compound	space group	system	functional	remark	result
reaction Rh(MeCp)(chd)* → Rh(cyclo[C(CH2)CHCHCHCH])(chd)* + H* on Rh(111)	-	chd: 1,3-cyclohexadiene	RPBE//rev-vdW-DF2	this method puts whole depositions too far uphill	reaction energy (each species adsorbed separately) -1.04 eV
AlBrCl3* ⟶ AlBrCl2* + Cl* at the Al-terminated (110) facet of γ-phase TiAl	-	-	rev-vdW-DF2	this method puts whole depositions too far uphill	reaction energy (each species adsorbed separately) -0.27 eV
NbN	Fm-3m	under uniaxial tension along [111], all other stress components relaxed	r²SCAN	in r2SCAN the structure is unstable, or nearly so, even before it's strained	transverse strain (along [1-10], at 60% tensile strain) -9.4 %
Si	Fd-3m	S interstitial at the 30° Shockley partial dislocation, Burgers vector 1/6⟨112⟩, line along ⟨110⟩, glide plane (111), core structure: glide set, with its core atoms paired along the line, one defect per 15.4 Å of line	dielectric-dependent r²SCAN hybrid on r²SCAN geometries	the same calculation in r2SCAN missed its lab check	binding energy to the dislocation (positive if they attract, charge 0) 1.86 eV
a-InGaZnO4 cooled at a rate of 270 × 10¹² K/s	-	O atom (bonded to 1 In, 1 Ga and 2 Zn; 3.41 Å from the defect) at interstitial H (charge -1; as H on metal; nearest metals Zn at 1.7 Å, In at 1.8 Å, Ga at 2.5 Å, Zn at 3.3 Å and Zn at 3.3 Å)	LAK on r²SCAN geometries	such values missed their lab check; a learned potential made the glass; usually not the lowest form at this charge	quadrupole coupling C_Q of ¹⁷O -3.65 MHz
amorphous In-Zn-O with In:Zn = 1:2	-	O atom (bonded to 3 In and 1 Zn; 3.85 Å from the defect) at an O vacancy holding one H (charge +1; as H on metal; the missing O was bonded to 3 In and 1 Zn; nearest metals Zn at 2.1 Å, In at 2.1 Å, In at 2.6 Å, In at 3.1 Å and In at 3.2 Å)	HSE06 on r²SCAN geometries	such values missed their lab check; a learned potential made the glass	quadrupole coupling C_Q of ¹⁷O 5.06 MHz
amorphous In-Zn oxide (In:Zn = 1:3)	-	Zn atom (neighbours O at 1.97, 2.01, 2.02 and 2.03 Å; H at 1.74 Å; nearest metal Zn at 2.86 Å; 1.74 Å from the defect) at interstitial H (charge 0; as H on metal; nearest metals Zn at 1.7 Å, Zn at 1.8 Å, Zn at 2.5 Å, Zn at 2.8 Å and Zn at 2.8 Å)	LAK on r²SCAN geometries	a learned potential made the glass; the structure isn't a minimum in HSE06; this form is never the stable one in HSE06	net s spin on the atom (in its PAW sphere) -0.011 electrons; net p spin on the atom (in its PAW sphere) 0.000 electrons; net d spin on the atom (in its PAW sphere) 0.076 electrons
Co(acac)3/Si3H8 thermal ALD process for CoSi on CoSi(100) with mixed Co/Si termination	-	doses: 10 Pa for 2 s then 100 Pa for 10 s, with 5 s purges, acac: acetylacetonate	a mean-field microkinetic model on optB88-vdW//rev-vdW-DF2 (worse than guessing on published processes)	this model missed its lab check; the model has no sink for the precursor's carbon, so any that stays limits growth; no growth of CoSi, with solid SiO2 favoured; that may be false, as this functional puts deposition too far uphill	net Co growth per cycle (200 °C) 0.00 atoms/nm²; net Si growth per cycle (200 °C) 0.00 atoms/nm²; net Co growth per cycle (300 °C) 0.00 atoms/nm²; net Si growth per cycle (300 °C) 0.00 atoms/nm²
initially bare InP(110) surface at HCl coverage of 6.1 nm⁻²	-	lateral cell area of 1.47 nm²	HSE06//r²SCAN+rVV10	a rebuilt layer, which a real surface needn't reach; r2SCAN+rVV10 missed its lab check on level shifts	highest occupied level of the slab's upper half (relative to vacuum) -6.83 eV; lowest unoccupied level of the slab's upper half (relative to vacuum) -4.61 eV
the sublimation 1/2 Cu2(C11H23N2O)2(s) → CuC11H23N2O(g) (C11H23N2O has SMILES CC(C)N=C([N-]C(C)C)OC(C)(C)C)	-	molecular crystal, space group Pbca, 4 formula units per primitive cell	rev-vdW-DF2	this method missed its lab check on differences between like compounds; this functional's sublimation energies depend on the pseudopotentials	static sublimation energy (no vibrations) 306.6 kJ/mol; sublimation enthalpy at 298 K 299.6 kJ/mol
bare NiSi(010), in the setting Pnma, whose b is the shortest axis	-	surface Ni atom (bonded to 4 Si, and to O of the adsorbate; 0.1 Å above the adsorbate-free surface's top heavy atom) beside intact adsorbed CF3COOH, coverage 0.89 per nm²	RPBE ΔSCF on r²SCAN+rVV10 geometries	its lab check passed, but had no case like this; the thin slab distorts; the surface is metastable, as it has a lower form; at best metastable, as a reacted form is lower	core-level Ni 2p3/2 binding-energy shift (relative to the substrate's own line) -0.95 eV
amorphous HfO2 with 6.7 OH per nm²	-	reaction O-[C3H9Si]* + Hf(NEtMe)4 → O-Hf(NEtMe)3* + [C3H9Si]NEtMe (Hf(NEtMe)4 = tetrakis(ethylmethylamido)hafnium) at a full inhibitor layer of (dimethylamino)trimethylsilane (bound by SiMe3(NMe2) + H* → SiC3H9* + C2H7N; 2.5 per nm²), 1.19 nm² cell	ωB97M-V//r²SCAN+rVV10	not checked against measurements; one patch of a glass that a learned potential made	transition-state energy (relative to the separated reactants) 1.98 eV; activation barrier (from the adsorbed state) 3.11 eV; reaction energy (from the separated reactants to the adsorbed products) -0.22 eV; reaction energy (from the separated reactants to the separated products) -0.71 eV
reaction CHC* + O* → C2* + OH* on the Ni(111) surface	-	-	r²SCAN+rVV10//rev-vdW-DF2	the same calculation in rev-vdW-DF2 missed its lab check	activation barrier from the separately adsorbed reactants 1.41 eV
an interstitial O2 molecule in amorphous In-Ga oxide (In:Ga = 1:1)	-	at a site beside a void where it rests at charge 0 as a triplet O2 molecule, with O bonded to no metal, and O bonded to no metal	DD-PBE0	a learned potential made the glass; not checked against measurements, and a related check on crystals missed; one site in one model	transition level below conduction band (0/-2) 1.19 eV; transition level below conduction band (0/-1) 1.32 eV; transition level below conduction band (-1/-2) 1.06 eV
bare Mo(110)	-	reaction Ru(dmbd)(CO)3 → Ru(dmbd)(CO)2* + CO* (dissociative adsorption; dmbd = 2,3-dimethylbutadiene), 1.12 nm² cell	RPBE//r²SCAN+rVV10	r2SCAN+rVV10 missed its lab check on barriers	activation barrier (from the adsorbed state) 0.36 eV; transition-state energy (relative to the separated reactants) -2.01 eV; reverse barrier 0.19 eV
theta-Al2O3	-	F(O), charge 0, spin 1/2, on the O site with 3 Al at a mean 1.79 Å, about Cs symmetry, nucleus: O with 3 Al at 1.76 to 1.87 Å, 3.05 Å from the atom with the most spin	DD-PBE0 on HSE06 geometries	this charge is never the stable one	isotropic ¹⁷O hyperfine coupling a -29.4 MHz; axial ¹⁷O hyperfine coupling b (A∥ = a + 2b) -3.59 MHz; quadrupole coupling eQVzz/h of ¹⁷O 3.26 MHz; net spin on the atom (in its Voronoi cell) 0.041 electrons
a 4-layer stack of MoSe2 in AbA BcB CbC BaB stacking	-	sites lettered from the bottom, anions in capitals	r²SCAN+rVV10	not checked against measurements	valence band maximum relative to the vacuum above (at Γ) -5.297 eV; share of the valence band maximum on layer 1 from the bottom 7 %; share of the valence band maximum on layer 2 from the bottom 34 %; share of the valence band maximum on layer 3 from the bottom 44 %; share of the valence band maximum on layer 4 from the bottom 15 %; conduction band minimum relative to the vacuum above (at 0.56 of the way from Γ to K) -4.173 eV
4H-SiC	P63mc	C on Si's site next to a vacancy of Si, 4H polytype, charge -3, spin 1/2, on the hexagonal site of Si and the quasi-cubic site of Si, about Cs symmetry, nucleus: Si with 4 C at 1.87 to 1.89 Å, 4.64 Å from the atom with the most spin, mean of 2 alike	PBEsol on HSE06 geometries	the isotropic part lacks core polarization	isotropic ²⁹Si hyperfine coupling a -8.78 MHz; axial ²⁹Si hyperfine coupling b (A∥ = a + 2b) -1.50 MHz
one Ga atom on free-standing pristine monolayer 1T-TiS2	-	-	HSE06+rVV10 on r²SCAN+rVV10 geometries	not checked against measurements	barrier to pass through the sheet from where it lands 3.20 eV
gas-phase dissociation Mo(C4H6)(CO)3 → Mo(CO)3 + 1,3-C4H6	-	ligand: butadiene	r²SCAN-D4//ωB97X-D3(BJ)	not checked against measurements	bond dissociation energy at 0 K 2.33 eV
bare Cu(111) surface	-	reaction [C6H6N]* + SiH2I2 → I* + [C6H6N]SiH2I at a full inhibitor layer of aniline (bound by aniline → C6H6N* + ½ H2; 5.4 per nm²), lateral cell area: 1.48 nm²	optB88-vdW//r²SCAN+rVV10	not checked against measurements; a lower path may exist; from a constrained structure, not a true saddle	transition-state energy (relative to the separated reactants) 4.40 eV; activation barrier (from the adsorbed state) 4.84 eV
amorphous In-Ga oxide (In:Ga = 1:5)	-	O atom (bonded to 2 Ga; to 3 Ga without the defect; 1.61 Å from the defect) at interstitial H (charge -1; as a hydroxyl; nearest metals Ga at 2.4 Å, Ga at 2.4 Å, In at 2.5 Å, In at 2.6 Å and Ga at 3.0 Å)	r²SCAN	such values missed their lab check; a learned potential made the glass; metals trap two of the electrons, and in HSE06 such forms are almost never as stable as charge +1	quadrupole coupling C_Q of ¹⁷O -4.48 MHz; field-gradient asymmetry η 0.76
(101)-oriented alpha-cristobalite SiO2 with 4.9 Q3 Si-OH surface sites per nm²	-	gain peak (mostly the antisymmetric C-H stretch of CH3 bonded to In) in the infrared difference spectrum (after less before, reacting groups only, field normal to the surface, 20 cm-1 line width) of the step O-H* + InMe3 → O-InMe2* + CH4, lateral cell size 1.6 nm²	r²SCAN+rVV10	such values missed their lab check in r2SCAN+rVV10; the product may have lower forms	harmonic wavenumber 3127 cm-1
Zr-doped InGaZnO4 (R3m, 6.25% of In sites, 7.7×10²⁰ cm⁻³)	-	Ga/Zn layer-ordered crystal, periodic neutral dopants, pristine r2SCAN cell, no SOC	r²SCAN	not checked against measurements	number of free electrons per dopant 1
gaseous MoF(NH2)⁺	-	quartet, cation of: amidofluoromolybdenum	ωB97X-D3(BJ)	-	Mo-F distance 1.811 Å; Mo-N distance 1.851 Å; F-Mo-N angle 125 degrees
WSi2	I4/mmm	suspended 1.26 nm diameter [100]-oriented nanowire, wire stoichiometry W10Si20, 30 atoms in the 1D unit cell	PBEsol on rescaled r²SCAN geometries	not checked against measurements	excess energy over the bulk crystal (0 K) 0.728 eV/atom; excess energy per nominal surface area (0 K) 2.75 J/m²
bare NiAl(110)	-	surface Al atom (bonded to 6 Ni and 4 Al, and to Zn of the adsorbate; level with the adsorbate-free surface's top heavy atom; one of 2 alike) beside intact adsorbed ZnMe2, coverage 1.08 per nm²	r²SCAN on r²SCAN+rVV10 geometries	at best metastable, as a reacted form is lower	Bader charge of Al (ground state) 1.54 e; Bader charge of Al (with the core hole, counting its charge) -0.04 e
gas-phase ion-pair formation e⁻ + HfMe4 → HfMe3⁺ + CH3⁻ + e⁻	-	-	ωB97M-V//ωB97X-D3(BJ)	not checked against measurements	thermochemical threshold energy at 0 K 9.71 eV
bare Co(0001)	-	reaction MoO2Br2 → MoO2Br* + Br*, 0.84 nm² cell, gas at 10 Pa	transition-state theory on r²SCAN+rVV10	this method missed its lab check on sticking probabilities; the adsorbed molecule has a nearly broken bond	Arrhenius activation energy of the reaction from the adsorbed state (250 °C) 0.07 eV; log10 of the prefactor of the reaction from the adsorbed state in s⁻¹ (250 °C) 11.9; log10 of the rate constant of the reaction from the adsorbed state in s⁻¹ (250 °C) 11.2; log10 of the forward rate per site in s⁻¹, ignoring the reverse reaction (250 °C) 4.1
gas-phase fragmentation of the PF3⁻ anion to PF2⁻ and atomic fluorine	-	-	ωB97M-V//ωB97X-D3(BJ)	not checked against measurements; the ion is at best metastable	dissociation energy at 0 K 4.53 eV
amorphous In-Ga-Zn-O (In:Ga:Zn = 2:2:1)	-	Zn atom (bonded to 5 O at 2.00 to 2.25 Å), quenched structure 3, no defects	LAK on r²SCAN geometries	such values missed their lab check; a learned potential made the glass	quadrupole coupling C_Q of ⁶⁷Zn 12.7 MHz
Al3Sc	Pm-3m	free-standing 0.94 nm thick (111) film, 4 atomic layers, 300 K, current along [10-1]	PBEsol on rescaled r²SCAN geometries	not checked against measurements	ballistic conductance per width 6.23 G₀/nm; ballistic conductance per cross-sectional area 0.513 ×10¹⁵ S/m²; ratio to the bulk's ballistic conductance per area 0.890; ratio to the bulk's conductivity (at the same constant relaxation time) 0.435